compound, case, method, remark, result
Mo(110) (clean surface), "reaction C3H7Si* → C3H7* + Si* at a full inhibitor layer of trichloro(propyl)silane (bound by Si(nPr)Cl3 → SiC3H7* + 3 Cl*; 2.0 per nm²), 1.54 nm² of surface per supercell", transition-state theory on optB88-vdW//r2SCAN+rVV10, "r2SCAN+rVV10 missed its lab check on layers' densities and losses; other bonds change too; the product can fall back, so it assumes a further step that takes 1 s; the products may lie far above their lowest places", "log10 of the site-normalized net reaction rate in s⁻¹ at 150 °C, with competing channels neglected -16.1; log10 of the site-normalized net reaction rate in s⁻¹ at 250 °C, with competing channels neglected -13.0; log10 of the site-normalized net reaction rate in s⁻¹ at 350 °C, with competing channels neglected -10.9; log10 of the site-normalized net reaction rate in s⁻¹ at 450 °C, with competing channels neglected -9.4"
amorphous SiO2 with 4.1 OH per nm², "reaction OH* + CF3COOH → O2CCF3* + H2O, 1.45 nm² cell, gas at 10 Pa", transition-state theory on HSE06-D3(BJ)//r2SCAN+rVV10, r2SCAN+rVV10 missed its lab check on sticking probabilities; one patch of a glass that a learned potential made; the slab has a lower form, "log10 of the site-normalized net reaction rate in s⁻¹ at 150 °C, with competing channels neglected -4.7; log10 of the site-normalized net reaction rate in s⁻¹ at 250 °C, with competing channels neglected -4.2; log10 of the site-normalized net reaction rate in s⁻¹ at 350 °C, with competing channels neglected -3.9; log10 of the site-normalized net reaction rate in s⁻¹ at 450 °C, with competing channels neglected -3.6"
bare amorphous HfO2, "reaction Hf(NEtMe)4 → Hf(NEtMe)3* + NEtMe* (Hf(NEtMe)4 = tetrakis(ethylmethylamido)hafnium), 1.19 nm² cell, gas at 10 Pa", transition-state theory on r2SCAN+rVV10, this method missed its lab check on sticking probabilities; crowded by its periodic images; one patch of a glass that a learned potential made; the adsorbed molecule has a nearly broken bond, "log10 of the site-normalized net reaction rate in s⁻¹ at 150 °C, with competing channels neglected 4.1; log10 of the site-normalized net reaction rate in s⁻¹ at 250 °C, with competing channels neglected 4.1; log10 of the site-normalized net reaction rate in s⁻¹ at 350 °C, with competing channels neglected 4.0; log10 of the site-normalized net reaction rate in s⁻¹ at 450 °C, with competing channels neglected 4.0"
pristine TiN(100), "reaction Hf(NEtMe)4 → Hf(NEtMe)3* + NEtMe* (Hf(NEtMe)4 = tetrakis(ethylmethylamido)hafnium), at a gas pressure of 10 Pa, in a 1.16 nm² simulation cell", transition-state theory on optB88-vdW//r2SCAN+rVV10, "r2SCAN+rVV10 missed its lab check on sticking probabilities; crowded by its periodic images; the product can fall back, so it assumes a further step that takes 1 s; with estimated vibrations", "log10 of the site-normalized net reaction rate in s⁻¹ at 150 °C, with competing channels neglected -4.2; log10 of the site-normalized net reaction rate in s⁻¹ at 250 °C, with competing channels neglected -3.5; log10 of the site-normalized net reaction rate in s⁻¹ at 350 °C, with competing channels neglected -3.3; log10 of the site-normalized net reaction rate in s⁻¹ at 450 °C, with competing channels neglected -5.5"
β-Si3N4(0001) with 6.0 OH and 6.0 NH per nm², "reaction Ru(tmm)(CO)3 → Ru(tmm)(CO)2* + CO (Ru(tmm)(CO)3 = tricarbonyl(trimethylenemethane)ruthenium) at a full inhibitor layer of bis(dimethylamino)dimethylsilane (bound by SiMe2(NMe2)2 + H* → SiC4H12N* + C2H7N; 2.0 per nm²), 1.50 nm² cell, gas at 10 Pa", transition-state theory on ωB97M-V//r2SCAN+rVV10, "not checked against measurements; from a constrained structure, not a true saddle; the final products' energy is unknown; the slab has a lower form; with estimated vibrations", "log10 of the site-normalized net reaction rate in s⁻¹ at 150 °C, with competing channels neglected -35.4; log10 of the site-normalized net reaction rate in s⁻¹ at 250 °C, with competing channels neglected -28.7; log10 of the site-normalized net reaction rate in s⁻¹ at 350 °C, with competing channels neglected -24.1"
Si₀.₅Ge₀.₅(100)-(2×1) with the dangling bond of each dimer atom saturated by one H, "reaction Ge-H* + HfCl4 → Ge-Cl* + HfHCl3, at a gas pressure of 10 Pa, in a 1.22 nm² simulation cell", transition-state theory on ωB97M-V//r2SCAN+rVV10, r2SCAN+rVV10 missed its lab check on sticking probabilities; one random arrangement of the alloy; with estimated vibrations, "log10 of the site-normalized net reaction rate in s⁻¹ at 150 °C, with competing channels neglected -10.0; log10 of the site-normalized net reaction rate in s⁻¹ at 250 °C, with competing channels neglected -7.9; log10 of the site-normalized net reaction rate in s⁻¹ at 350 °C, with competing channels neglected -6.6; log10 of the site-normalized net reaction rate in s⁻¹ at 450 °C, with competing channels neglected -5.7"
Ru(0001) (clean surface), "reaction Ru(chd)(CO)3 → Ru(chd)(CO)2* + CO* (Ru(chd)(CO)3 = tricarbonyl(1,3-cyclohexadiene)ruthenium) at a full inhibitor layer of acetic acid (bound by AcOH → C2H3O2* + ½ H2; 7.6 per nm²), at a gas pressure of 10 Pa, in a 1.57 nm² simulation cell", transition-state theory on r2SCAN+rVV10, "not checked against measurements; a surface atom is drawn up, over an unknown barrier; from a constrained structure, not a true saddle; the final products' energy is unknown; the inhibitors move aside, over an unknown barrier; the top may be a constrained point on the way into the layer; with estimated vibrations", "log10 of the site-normalized net reaction rate in s⁻¹ at 150 °C, with competing channels neglected -49.5; log10 of the site-normalized net reaction rate in s⁻¹ at 250 °C, with competing channels neglected -40.8; log10 of the site-normalized net reaction rate in s⁻¹ at 350 °C, with competing channels neglected -34.9"
bare Cu(111), "reaction Ru(EtCp)2 → Ru(EtCp)* + EtCp* (Ru(EtCp)2 = bis(ethylcyclopentadienyl)ruthenium) at a full inhibitor layer of aniline (bound by aniline → C6H6N* + ½ H2; 5.4 per nm²), 1.48 nm² cell, gas at 10 Pa", transition-state theory on rev-vdW-DF2//r2SCAN+rVV10, "not checked against measurements; a surface atom is drawn up, over an unknown barrier; from a constrained structure, not a true saddle; the final products' energy is unknown; with estimated vibrations", "log10 of the site-normalized net reaction rate in s⁻¹ at 150 °C, with competing channels neglected -38.0; log10 of the site-normalized net reaction rate in s⁻¹ at 250 °C, with competing channels neglected -30.8; log10 of the site-normalized net reaction rate in s⁻¹ at 350 °C, with competing channels neglected -25.9"
"Cu₂O(100) with a bridging OH density of 5.6 nm⁻², as a model of the native oxide on Cu", "reaction O-H* + Ru(tmm)(CO)3 → O-Ru(CO)3(tmm·H)* (Ru(tmm)(CO)3 = tricarbonyl(trimethylenemethane)ruthenium) at a full inhibitor layer of aniline (bound by aniline + OH* → C6H6N* + H2O; 4.2 per nm²), less one molecule per cell,, at a gas pressure of 10 Pa, in a 1.43 nm² simulation cell", transition-state theory on rev-vdW-DF2//r2SCAN+rVV10, "not checked against measurements; from a constrained structure, not a true saddle; the product can fall back, so it assumes a further step that takes 1 s; with estimated vibrations", "log10 of the site-normalized net reaction rate in s⁻¹ at 150 °C, with competing channels neglected -23.2; log10 of the site-normalized net reaction rate in s⁻¹ at 250 °C, with competing channels neglected -21.4; log10 of the site-normalized net reaction rate in s⁻¹ at 350 °C, with competing channels neglected -20.2"
amorphous Ta2O5 with 4.7 OH per nm², "reaction O-H* + MoO2Cl2 → O-MoO2Cl* + HCl at a full inhibitor layer of (dimethylamino)trimethylsilane (bound by SiMe3(NMe2) + H* → SiC3H9* + C2H7N; 3.9 per nm²), 1.27 nm² cell, gas at 10 Pa", transition-state theory on rev-vdW-DF2//r2SCAN+rVV10, "not checked against measurements; from a constrained structure, not a true saddle; one patch of a glass that a learned potential made; the constraint may raise the top; the slab has a lower form; the true top may be higher; with estimated vibrations", "log10 of the site-normalized net reaction rate in s⁻¹ at 250 °C, with competing channels neglected -24.4; log10 of the site-normalized net reaction rate in s⁻¹ at 400 °C, with competing channels neglected -19.3; log10 of the site-normalized net reaction rate in s⁻¹ at 550 °C, with competing channels neglected -16.1"
Si(100) (2×1) reconstructed surface with every dimer atom capped by one H, "reaction Si-H* + Si2Cl6 → Si-Cl* + SiH(SiCl3)Cl2, at a gas pressure of 10 Pa, in a 1.18 nm² simulation cell", transition-state theory on HSE06-D3(BJ)//r2SCAN+rVV10, r2SCAN+rVV10 missed its lab check on sticking probabilities, "log10 of the site-normalized net reaction rate in s⁻¹ at 150 °C, with competing channels neglected -11.1; log10 of the site-normalized net reaction rate in s⁻¹ at 250 °C, with competing channels neglected -9.1; log10 of the site-normalized net reaction rate in s⁻¹ at 350 °C, with competing channels neglected -7.7; log10 of the site-normalized net reaction rate in s⁻¹ at 450 °C, with competing channels neglected -6.7"
W(110) (clean surface), "reaction Hf(MeCp)2Me(OMe) → Hf(MeCp)2(OMe)* + Me* (Hf(MeCp)2Me(OMe) = methoxo(methyl)bis(methylcyclopentadienyl)hafnium) at a full inhibitor layer of ethanol (bound by EtOH → C2H5O* + ½ H2; 6.7 per nm²), at a gas pressure of 10 Pa, in a 1.48 nm² simulation cell", transition-state theory on r2SCAN+rVV10, "not checked against measurements; a product has no bond to the surface, and might desorb; an unconfirmed saddle; the inhibitors move aside, over an unknown barrier; with estimated vibrations", "log10 of the site-normalized net reaction rate in s⁻¹ at 150 °C, with competing channels neglected -28.5; log10 of the site-normalized net reaction rate in s⁻¹ at 250 °C, with competing channels neglected -24.0; log10 of the site-normalized net reaction rate in s⁻¹ at 350 °C, with competing channels neglected -21.0"
amorphous Al2O3 with 7.2 OH per nm², "reaction O-H* + MoO2Cl2 → O-MoO2Cl* + HCl at a full inhibitor layer of iodoethane (bound by EtI + H* → C2H5* + HI; 4.5 per nm²), 1.11 nm² cell, gas at 10 Pa", transition-state theory on HSE06-D3(BJ)//r2SCAN+rVV10, not checked against measurements; a higher saddle may lie on the way; an unconfirmed saddle; one patch of a glass that a learned potential made; the separated products may be too high; the slab has a lower form; with estimated vibrations, "log10 of the site-normalized net reaction rate in s⁻¹ at 250 °C, with competing channels neglected 4.0; log10 of the site-normalized net reaction rate in s⁻¹ at 400 °C, with competing channels neglected 3.1; log10 of the site-normalized net reaction rate in s⁻¹ at 550 °C, with competing channels neglected 2.4"